Computed values

PBEsol predicts that Cr substituting for Ge in Hf5Ge3 (P63/mcm) (1 in 12) has a DOS within ~0.4 eV of E_F of 0.586 states/eV per atom.

r2SCAN+D3(BJ) predicts that a Sb_Te center (site 4 of 5) in ordered PtS0.4Se0.6Te (#156) (1 in every 15 substituted) has a DOS within ~0.4 eV of E_F of 0.286 states/eV per atom.

PBEsol predicts that an Ag_Pt center in Ba2Ga4PtZn3 (#115) (1 in every 4 substituted) has a DOS within ~0.4 eV of E_F of 0.510 states/eV per atom.

PBEsol gives a V_Ni (q = 0) center (next to 1 Pt and 7 Si) in Ni3PtSi5 (#156) (36-site supercell) a DOS within ~0.4 eV of E_F of 0.314 states/eV per atom.

PBEsol+D3(BJ) predicts that La2MgSn9 (#123) has a DOS within ~0.4 eV of E_F of 0.517 states/eV per atom.

MS-PBEl predicts that L12 Rh3V has a DOS within ~0.4 eV of E_F of 0.618 states/eV per atom.

OFR2 predicts that W substituting for Ta in TaNb2Rh3 (P4/mmm) (1 in 4) has a DOS within ~0.4 eV of E_F of 0.796 states/eV per atom.

SOGGA predicts that Mg4Pt5Cu (P4/mmm) (remark: doubtful) has a DOS within ~0.4 eV of E_F of 0.280 states/eV per atom.

r2SCAN gives a neutral O interstitial in BaMg3La2 (P4/mmm) (24-atom cell) a DOS within ~0.4 eV of E_F of 0.929 states/eV per atom.

PBEsol gives ordered PtTe0.5Se0.5 (#187) a DOS within ~0.4 eV of E_F of 0.553 states/eV per atom and a mixing energy relative to PtTe and PtSe in the P63/mmc structure of 2.752 meV atom⁻¹.

optB88-vdW gives Ba substituting for La in orthorhombic LaFeO3 (Pnma) (1 in 8) a DOS within ~0.4 eV of E_F of 0.570 states/eV per atom, a spin polarisation of the electronic states near the Fermi level of -53.31 %, a net μ_spin per cell of 28.15 μ_B and a maximum site-projected spin moment of 3.121 μ_B.

BEEF-vdW gives a Pt_V center in Te2V (#164) (1 in every 9 substituted) a DOS within ~0.4 eV of E_F of 0.707 states/eV per atom, a spin polarisation of the electronic states near the Fermi level of 52.94 %, a net μ_spin per cell of 10.77 μ_B and a maximum site-projected spin moment of 1.529 μ_B.

r2SCAN+SOC gives a Ta_Rh (q = 0) center in ordered Ta2.5Nb0.5Rh (#115) (32-site supercell) a DOS within ~0.4 eV of E_F of 0.646 states/eV per atom.

BEEF-vdW predicts that Sc9ZrAl2 (P4/mmm) has a DOS within ~0.4 eV of E_F of 1.337 states/eV per atom.

revTPSS gives Cd substituting for Ca in SrCa2Zn2 (P4/mbm) (25% Cd) a DOS within ~0.4 eV of E_F of 0.699 states/eV per atom.

PBEsol predicts that Al2CoCu2 (#107) has a DOS within ~0.4 eV of E_F of 0.479 states/eV per atom, a spin polarisation of the electronic states near the Fermi level of -1.92 % and a maximum site-projected spin moment of 0.368 μ_B.

PBEsol gives a Si_Ge center in AsGeLa2Ni2 (#187) (1 in every 4 substituted) a DOS within ~0.4 eV of E_F of 0.717 states/eV per atom.

PBEsol predicts that a neutral Mg vacancy (site 3 of 5) in Mg14AgIn (P4/mmm) (32-atom cell) has a DOS within ~0.4 eV of E_F of 0.432 states/eV per atom.

vdW-DF3-opt1 predicts that a Cu_Ni center (4-fold site) in La2Ni3RuSi4 (#115) (x_Cu = 8.33%) has a DOS within ~0.4 eV of E_F of 0.525 states/eV per atom.

r2SCAN gives InLa2Rh4Sn3 (#115) a DOS within ~0.4 eV of E_F of 0.646 states/eV per atom.

HISS predicts that Sn substituting for Sb in Y8Sb3Te4S (R-3m) (1 in 6) has a DOS within ~0.4 eV of E_F of 0.349 states/eV per atom.

HSE06 predicts that Nb substituting for Zr (site 1 of 2) in ZrCo3B2 (R-3m) (1 in 6) has a DOS within ~0.4 eV of E_F of 0.303 states/eV per atom.

HSE06 gives P substituting for As in Sc4AsSe3 (I4/mmm) (1 in 4) a DOS within ~0.4 eV of E_F of 0.354 states/eV per atom.

mBEEF predicts that NbTa8 (#139) has a DOS within ~0.4 eV of E_F of 1.354 states/eV per atom.